First-principles data

Task: estimate the binary-encounter-Bethe (BEB) theory on G0W0 levels//ωB97X-D3(BJ) result for gaseous BH3 (name: borane) (remark: not checked against measurements).
Answer: total electron-impact ionization cross section Q_ion(200 eV) 2.32 Å², total electron-impact ionization cross section Q_ion(500 eV) 1.32 Å² and total electron-impact ionization cross section Q_ion(1000 eV) 0.789 Å²